Simulation summary

wurtzite AlN (P63mc), Ge on Al's site next to Zr on Al's site, charge 0 / DFT (r2SCAN) / QTAIM charge of a single N atom 5.7 Å away from the defect centre: -2.40 e